First-principles data

We ran r2SCAN meta-GGA on P on the S site (site 1 of 3) in S3SeTaW (P3m1) (x_P = 16.7%) and found that its mean density of states in a window of roughly ±0.4 eV centred on E_F is 0.327 states/eV per atom.
When Mg5O6Zn (Cmmm) is calculated with LAK, the theoretical maximum gap around the Fermi energy is 3.863 eV and the theoretical HOMO-LUMO gap is 3.863 eV.
We ran DFT-LDA on HfPtSSe3 (Pm) (remark: doubtful: it includes the strain energy of another functional's geometry) and found that its E_form is -0.86 eV atom⁻¹.
When BaCdFP(100) surface (P4/nmm) (6.6-Å-thick slab) is calculated with HSE06 hybrid DFT, the electron affinity (EA) is 2.60 eV.
We ran GGA-PBEsol on Cd3Zn3Se3Te2S (Cm) and found that its direction-averaged hole mass m_h (harmonic mean) is 0.204 m₀ and its mixing enthalpy with respect to R3m CdZnSeTe and R3m CdZnSeS is -3.425 meV atom⁻¹.
When Al5AuCu4(010) surface (Cm) (6.2-Å-thick slab) is calculated with r2SCAN meta-GGA, the specific surface energy is 1.33 J/m².
We ran PET-MAD-S 1.6+D3(BJ) (machine-learned potential) on AlN6Sc5 (C2/m) and found that its lowest optical-branch frequency at the BZ center (negative for an imaginary mode) is 192.5 cm⁻¹.
We ran PW91 on InO3Ti (R3c) and found that its net magnetic moment μ is 0.13 μB/atom.
When Si4TaZr (Pm) is calculated with revPBE, the mean density of states in a window of roughly ±0.4 eV centred on E_F is 0.408 states/eV per atom.
We ran GGA-PBE on Nb3Te4(0001) surface (P6_3/m) (9.1-Å-thick slab) and found that its mean nearest-neighbour distance is 2.741 Å, its distance between the top and bottom atomic planes of the slab is 8.025 Å and its minimum interatomic distance is 2.620 Å.
When neutral interstitial Mo in MoSeTe (P-6m2) (biaxially strained by -0.75% in the (0001) plane, supercell of 24 atoms, pure-element chemical potentials) is calculated with DFT-LDA (remark: doubtful: it includes the strain energy of another functional's geometry), the E_form is 2.74 eV.
We ran GGA-PBE on the (100) surface of HfGeO4 (I-4m2) (5.8 Å film) and found that its mean nearest-neighbour distance is 1.873 Å, its distance between the top and bottom atomic planes of the slab is 4.665 Å and its minimum interatomic distance is 1.754 Å.